Simulation summary

We ran rev-vdW-DF2 on CCHCHC(CH)CHC(a) → CCHCHC(C)CHC(a) + H(a) on the Ru(0001) facet and found that its C-H distance in the transition state (breaking bond) is 1.61 Å, its magnitude of the transition state's imaginary frequency (rigid slab) is 806 cm-1, its net Bader charge on the adsorbate in the transition state is -1.41 e and its zero-point correction to the forward barrier is -0.10 eV.